Compound  Case  Theory  Remark  Harmonic frequency ω [cm-1]
α-cristobalite SiO₂(101) with a single-silanol density of 4.9 nm⁻²  band of the symmetric In-O stretch of OH bonded to In (mixed with the bend of OH bonded to In and Si; one mode per cell) at the reacting site before the step In-O-H* + HfCl4 → In-O-HfCl3* + HCl (earlier: InMe3 binds at O-H and loses Me as CH4, then H2O replaces the grafted group's Me with OH, releasing CH4 (twice)), 1.6 nm² per periodic cell  rev-vdW-DF2  such values missed their lab check in r2SCAN+rVV10; less sure, as it couples to atoms that were held  527